{"formula": "cuprite (Cu2O)", "case": "Na_Cu–V_Cu center, lowest formation energy configuration for each q", "xc": "HSE06", "remark": "not checked against measurements", "algebraically smallest eigenvalue of Pij, the elastic dipole tensor, in the -1 charge state with EF at the valence-band edge (positive if the crystal expands) [eV]": -6.7, "middle eigenvalue of the elastic dipole tensor, charge state -1, EF at the valence band maximum (positive for lattice expansion) [eV]": -2.7, "elastic dipole tensor, max. principal value (q = -1, EF at VBM, > 0 for expansion) [eV]": -2.3}
{"formula": "In-Ga-O in the amorphous phase (In:Ga at. ratio 2:1)", "case": "In atom (with a share of the trapped electrons; neighbours O at 2.05, 2.25 and 2.35 Å; H at 2.23 Å; nearest metal In at 2.91 Å; 1.71 Å from the defect) at an O vacancy with one H 2.6 Å away (charge -1; as H on metal; the missing O was bonded to 3 In and 1 Ga; the metals nearest to the vacant site are In at 1.7 Å, Ga at 2.2 Å, In at 2.2 Å, Ga at 2.5 Å and Ga at 3.5 Å)", "xc": "r2SCAN", "remark": "a learned potential made the glass; metals trap two of the electrons, and in HSE06 such forms are almost never as stable as charge +1", "increase in s-electron count within the atomic sphere relative to the same atom without the defect": 0.19}
{"formula": "exchange reaction AlF3(g) + Ga(CH3)3(g) → Al(CH3)F2(g) + Ga(CH3)2F(g)", "xc": "PW6B95-D3(BJ)//ωB97X-D3(BJ)", "remark": "not checked against measurements", "enthalpy of reaction at 298 K [kJ mol⁻¹]": 28.0}
{"formula": "4H-SiC", "sg": "P63mc", "case": "C on Si's site next to Ga on Si's site, 4H polytype, charge 0, spin 1/2, on the hexagonal site of Si and the quasi-cubic site of Si, about Cs symmetry, nucleus: C with 3 Si at 1.85 to 1.88 Å and 1 Ga at 1.98 Å, 3.28 Å from the atom with the most spin, mean of 2 alike", "xc": "HSE06", "smallest-magnitude principal value of the ¹³C hyperfine tensor [MHz]": -0.87, "intermediate-magnitude principal value of the ¹³C hyperfine tensor [MHz]": -1.14, "¹³C hyperfine tensor eigenvalue with the largest absolute value [MHz]": 21.2, "core spin-polarisation contribution to the ¹³C Fermi contact term [MHz]": -8.34}
{"formula": "single Ni adatom on Cu(110) with both in-plane lattice constants reduced by 3%", "xc": "transition-state theory on RPBE with r2SCAN+rVV10's prefactor", "remark": "not checked against measurements; the prefactor is assumed, and may be tenfold off", "exchange rate per path with a surface atom at 25 °C [s⁻¹]": 7.5e+09, "exchange rate per path with a surface atom at 100 °C [s⁻¹]": 2.8e+10, "exchange rate per path with a surface atom at 250 °C [s⁻¹]": 1.3e+11}
{"formula": "rock salt MgO", "case": "Nb_Mg, M_tot = 1 μ_B at q = +2, M_tot = 2 μ_B at q = +1", "xc": "HSE06", "(2+/+) thermodynamic transition level above the valence band edge [eV]": 3.64, "(2+/+) thermodynamic transition level below the conduction band edge [eV]": 2.90}
{"formula": "lone Ni adatom at a step of Nb(110) whose edge runs along a close-packed row", "xc": "PBEsol", "remark": "the same calculation in r2SCAN+rVV10 missed its lab check on metal adatoms", "ΔE_ads at the bottom of the step, from the free atom (negative for exothermic adsorption) [eV]": -5.732}
{"formula": "GaF3(01-12) (5-fold-coordinated site)", "case": "ligand transfer F* + Ga(NMe2)3 → NMe2* + GaF(NMe2)2, which hands NMe2 to a top Ga atom (originally bonded to 5 F), A = 2.01 nm² per surface cell", "xc": "rev-vdW-DF2//r2SCAN+rVV10", "remark": "r2SCAN+rVV10 missed its lab check on barriers; a higher saddle may lie on the way; a lower path may exist; the saddle may be that of another motion", "activation energy from the adsorbed state [eV]": 1.11, "apparent activation barrier relative to the separated reactants [eV]": -1.77, "transition-state energy relative to the adsorbed products [eV]": 0.58}
{"formula": "amorphous In-Ga-Zn oxide (In:Ga:Zn = 2:3:1)", "case": "In atom (bonded to 6 O; 3.92 Å from the defect) at interstitial H (charge +1; as a hydroxyl; nearest metals Ga at 2.5 Å, In at 2.6 Å, In at 2.8 Å, In at 2.8 Å and In at 3.1 Å)", "xc": "r2SCAN", "remark": "not checked against measurements; a learned potential made the glass; without the cell's charged background, about 0.2 eV higher per unit of positive charge; with the core hole its sign may differ", "initial-state ΔBE(In 1s) vs. the In mean in the defect-free film [eV]": 0.32, "In 1s binding energy shift in the initial-state approximation, relative to the same atom without the defect [eV]": 0.06}
{"formula": "Si4O5N2 on Si(001)", "case": "Si atom (bonded to 2 O at 1.63 Å, 1 N at 1.71 Å and 1 S at 2.10 Å; bonded to the added S; 2.7 Å into the amorphous Si4O5N2 from the interface) at an N dangling bond (backed by two Si) with S in place of the N (charge 0; 4.0 Å into the amorphous Si4O5N2 from the interface) in a stack", "xc": "HSE06 ΔSCF", "remark": "atoms' shifts narrowly missed their lab check; one small model of the interface; the frozen core made Si's shifts 12% too large in test molecules; includes this model's interface dipole", "Si 2p binding energy shift with respect to the average in the interior of defect-free silicon [eV]": 3.02}
{"formula": "cubic Ru1 Si1", "sg": "Pm-3m", "case": "relaxed (110)[001] shear, constant hydrostatic P = 4 GPa, stress and strain measured from the pressurized state", "xc": "RPBE", "remark": "past the first instability in r2SCAN", "τ_true at shear strain γ = 35% [GPa]": 15.8, "τ_true at shear strain γ = 38.5% [GPa]": 15.7, "τ_true at shear strain γ = 42% [GPa]": 15.4}
{"formula": "surface reaction Rh(CH2CHCH2)3_ads → Rh(CH2CHCH2)2_ads + CH2CHCH2_ads on Rh(211) with an O precoverage of 7.9 × 10¹⁴ atoms/cm²", "case": "lateral cell area: 1.78 nm²", "xc": "optB88-vdW//rev-vdW-DF2", "remark": "the same calculation in rev-vdW-DF2 missed its lab check on clean surfaces' barriers; it binds differently on the clean surface; the clean surface's value is doubtful", "ΔETS relative to the clean surface (gas-phase reference for both) [eV]": 2.25}
{"formula": "clean m-ZrO2(-111)", "case": "reaction Ti(NMe2)4 → Ti(NMe2)3* + NMe2* (dissociative adsorption), lateral cell size 1.33 nm²", "xc": "RPBE//r2SCAN+rVV10", "remark": "r2SCAN+rVV10 missed its lab check on barriers; a higher saddle may lie on the way", "activation energy from the adsorbed state [eV]": 0.08, "transition state energy ETS referenced to the non-interacting reactants [eV]": 0.81, "barrier ΔE‡ to the back reaction [eV]": 0.23, "overall barrier Eb (biggest climb from any state to a downstream state in the energy diagram) [eV]": 0.81}
{"formula": "baddeleyite-type HfO2", "case": "Al_Hf–W_Hf center, charge -2, spin 3/2, about C1 symmetry, nucleus: Hf with 7 O at 2.03 to 2.27 Å, 3.12 Å from the atom with the most spin", "xc": "r2SCAN on HSE06 geometries", "site spin magnetisation (Voronoi-cell integration) [electrons]": 0.011}
{"formula": "cassiterite (SnO2)", "case": "Co_Sn, N↑ − N↓ equivalent to 3 μB at q = 0 and 4 μB at q = -1, higher-lying local minimum at q = 0", "xc": "HISS", "remark": "such barriers missed their lab check, and real ones can be far lower", "electron capture barrier Eb (classical, CCD, initial charge state q = 0) [eV]": 0.71, "Marcus barrier height for electron trapping at the defect with charge 0 [eV]": 1.28, "Marcus-theory energy barrier to hole capture, initial charge -1 [eV]": 0.00}
{"formula": "an O vacancy near the interface of HfO2/SiO2 on Si(001) (model 2)", "case": "4.6 Å into the amorphous HfO2 from interface 3, the second interface of SiO2 with HfO2, at a site bonded to 3 Hf, Fermi level at the VBM of Si, against O2 molecules", "xc": "HISS", "remark": "one site in one model; not converged with the cell's size; not checked against measurements", "defect formation energy in charge state +1 [eV]": 5.58}
{"formula": "loss of chlorine from Al(CH3CH(CH2)CH3)3Cl* to form Al(CH3CH(CH2)CH3)3* and Cl* on aluminum-terminated RuAl(100)", "xc": "harmonic transition-state theory on RPBE//rev-vdW-DF2", "log₁₀(k_−1/s⁻¹), reverse step, per site with θ = 1 for each reacting adsorbate, T = 300 °C": 8.0}
{"formula": "adsorbed Ir_2 cluster on the clean (001) surface of C54-type TiSi2", "case": "minimum-energy geometry found, adsorbate–surface reaction allowed", "xc": "RPBE", "remark": "the same calculation in r2SCAN+rVV10 missed its lab check; may include a change of the surface itself; it reacts with the surface, and a lower structure may well be missing; the thin slab distorts; the surface is metastable, as it has a lower form", "binding energy per atom relative to isolated adatoms (positive = bound) [eV]": -0.12}
{"formula": "amorphous GeS2", "case": "reaction Ge-S + H2S → Ge-SH + H-S of one molecule with one Ge-S bond, at one 2.26 Å bond picked as typical, with the attacked Ge bonded to 4 S, and the leaving S to 2 Ge at an angle of 82° to the bond, in the product", "xc": "r2SCAN+rVV10", "remark": "a learned potential made the glass", "interatomic distance from the attacked Ge center to the leaving-group S [angstrom]": 4.05, "d(Ge–S) between the attacked atom and the S from the molecule [angstrom]": 2.21, "distance of the transferred hydrogen atom from the molecule's sulfur atom [angstrom]": 4.38, "distance d(S–H) between the leaving and transferred atoms [angstrom]": 1.35}
{"formula": "bare InP(110)", "case": "etch step *In + *PH2 + HF(g) → *In-F + PH3(g) (HF turning PH2 into PH3; once the site has reacted with 2 HF), 1.47 nm² cell", "xc": "rev-vdW-DF2//r2SCAN+rVV10", "remark": "not checked against measurements; a better way to the gas may need less; a higher saddle may lie on the way; the saddle covers only a later part of the step", "effective activation energy Ea,eff (largest rise from any state to any subsequent state, desorption included) [eV]": 1.06}
{"formula": "MoP", "sg": "P-6m2", "case": "free-standing 3.02 nm thick (0001) film, 19 atomic layers, both faces Mo-terminated, with 5.5 N atoms/nm² adsorbed in an ordered layer on the top face", "xc": "PBEsol on rescaled r2SCAN geometries", "remark": "not checked against measurements", "nitrogen adsorption energy ΔE_ads per adatom (referenced to ½ N2, negative if favorable, without zero-point correction) [eV]": -2.08}
{"formula": "wurtzite-structure AlN containing 16.7 at.% magnesium and 16.7 at.% tin relative to total cations", "case": "zero stress, single Al32Mg8Sn8N48 SQS, homogeneous polarization switching via the nonpolar h-BN-like phase", "xc": "PBEsol", "remark": "not checked against measurements", "ferroelectric switching energy barrier [meV per formula unit]": 196.1, "energy of the switched state referenced to the as-built state, dopants staying on the same sites [meV per formula unit]": -6.4, "half the switched polarization along c [μC/cm2]": 125.9}
{"formula": "reaction MoO2(acac)2* → MoO2(acac)* + acac* on Mo(321)", "case": "acac: acetylacetonate", "xc": "RPBE//rev-vdW-DF2", "remark": "this method puts whole depositions too far uphill", "reaction energy relative to isolated adsorbed species, without coadsorbate interactions [eV]": -1.48}
{"formula": "amorphous 2:1:3 indium-gallium-zinc oxide", "case": "H atom (of a hydroxyl; nearest O at 1.012 and 1.62 Å; its O has Ga at 1.91 Å (which has 4 O), Zn at 2.23 Å (5 O), In at 2.30 Å (6 O)) at interstitial H (charge +1; as a hydroxyl; nearest metals Ga at 2.2 Å, Zn at 2.4 Å, Zn at 2.6 Å, Ga at 2.9 Å and In at 2.9 Å)", "xc": "LAK on r2SCAN geometries", "remark": "such values missed their lab check, which had only other elements; a learned potential made the glass", "²H C_Q [MHz]": 0.165, "quadrupolar asymmetry parameter ηQ": 0.06}
{"formula": "antiparallel bilayer MgBr2 sliding from AbC AcB to AbC BaC stacking", "case": "sites labeled bottom to top, uppercase for anions and lowercase for cations", "xc": "LDA", "remark": "not checked against measurements", "lattice constant a (taken from the isolated layer and kept fixed) [angstrom]": 3.756, "Δ(V_vac,top − V_vac,bottom) [mV]": -0.6, "2D switchable OOP polarization (half the absolute change in dipole moment per area) [pC/m]": 0.003, "potential energy barrier for sliding one layer over the other [meV per unit cell]": 10.23, "interlayer slip barrier per unit interface area [meV Å⁻²]": 0.838, "peak interlayer shear stress τ_max [MPa]": 198}
{"formula": "gaseous PtF2", "case": "name: platinum difluoride", "xc": "G0W0@ωB97X-D3(BJ)//ωB97X-D3(BJ)", "remark": "not checked against measurements", "binding energy of occupied level 1 counted down from the HOMO, degenerate levels counted once [eV]": 11.2, "binding energy of occupied level 2 counted down from the HOMO, degenerate levels counted once [eV]": 11.6, "binding energy of occupied level 3 counted down from the HOMO, degenerate levels counted once [eV]": 12.1, "binding energy of occupied level 4 counted down from the HOMO, degenerate levels counted once [eV]": 12.5, "binding energy of occupied level 5 counted down from the HOMO, degenerate levels counted once [eV]": 13.1, "binding energy of occupied level 6 counted down from the HOMO, degenerate levels counted once [eV]": 14.8}
{"formula": "cubic Mg1 Se4 Zn3", "sg": "P-43m", "case": "Si_Se, ordered alloy", "xc": "DD-RSH-CAM", "remark": "a further charge may be stable", "highest stable defect charge state [e]": 4, "lowest stable net charge [e]": -2}
{"formula": "amorphous In-Ga-Zn oxide (In:Ga:Zn = 3:2:1)", "case": "O atom (neighbours Ga at 1.83 Å (which has 5 O), In at 2.07 Å (5 O), In at 2.13 Å (6 O)), defect-free, quenched sample 7, 1 eV broadening, energy scale calibrated to ZnO's measured peak", "xc": "r2SCAN with half a core hole", "remark": "not checked against measurements; a learned potential made the glass", "O K-edge absorption cross section at the 1st of 4 peaks [Mb]": 0.76, "maximum cross-section σ_max of O K-edge absorption peak 2 of 4 [Mb]": 0.68, "photoabsorption cross-section σ at the 3rd of 4 O K-edge peaks [Mb]": 0.98, "photoabsorption cross-section σ at O K-edge peak 4 of 4 [Mb]": 0.52}
{"formula": "the reaction Ni(tmeda)Cl2* → NiCl2* + tmeda* on Al/Ni-terminated NiAl(110) precovered with 6.1 Cl per nm²", "case": "1.64 nm² cell, tmeda: tetramethylethylenediamine", "xc": "harmonic transition-state theory on RPBE//rev-vdW-DF2", "remark": "the barrier may be too high, as the path starts above the reactants' lowest state; the search may have missed a lower arrangement of the layer; the path may rise further; only an estimate, as no saddle converged; may be too fast, as any rise to the separated fragments isn't counted; may be bound too weakly, as this method favours another spin", "log₁₀ of the forward rate constant kf (s⁻¹) at 200 °C": -2.0, "log₁₀ of the forward rate constant kf (s⁻¹) at 300 °C": 0.5, "log₁₀ of the forward rate constant kf (s⁻¹) at 400 °C": 2.3}
{"formula": "H2O2/F⁻ oxidation of the Ge-H bond in the SiGe cluster model GeH(SiH3)2-H, in water", "case": "microsolvated by 3 additional waters, 1 M etchant with its components preassociated, oxidation in a single step", "xc": "LC-ωPBE-D3(BJ)/SMD//B3LYP-D4", "remark": "this method missed its lab check; B3LYP-D4 and ωB97M-V disagree, so the saddle may be misplaced; ωB97M-V's barriers for Ge and SiGe are far above those from measured etch rates", "ΔG‡(25 °C, largest rise from reactants or any earlier minimum) [kJ mol⁻¹]": 187.4, "log10 of the Eyring rate constant per bond (s⁻¹) at 25 °C and 1 M preassociated etchant": -20.0}
{"formula": "Sb_Ti-doped TiO2 anatase (I41/amd) at 6.25% Ti-site occupancy (1.8×10^21 cm^-3)", "case": "periodic dopants in charge state q = 0, undoped lattice parameters from r2SCAN, w/o SOC", "xc": "LAK on r2SCAN geometries", "remark": "not checked against measurements", "band velocity renormalization v/v_undoped at the Fermi surface (corrected for Brillouin-zone folding)": 0.97, "spectral weight of the band crossing EF after unfolding [%]": 90, "Sb-projected weight of the band at EF [%]": 0.2, "Fermi-surface band character from the original atom on the dopant site, before substitution [%]": 6.0}
{"formula": "amorphous Al2O3 surface with F at an areal density of 7.2 atoms/nm²", "case": "surface Al atom (bonded to F and 4 O, and to Cl of the adsorbate; 1.9 Å below the adsorbate-free surface's top heavy atom) beside intact adsorbed SiHCl3, coverage 0.90 × 10¹⁴ cm⁻²", "xc": "PBEsol ΔSCF on r2SCAN+rVV10 geometries", "remark": "its lab check passed, but had no case like this; one small patch, and a learned potential made the glass; the surface is metastable, as it has a lower form; at best metastable, as a reacted form is lower", "Al 2p3/2 core-level shift with respect to the substrate line [eV]": 0.66}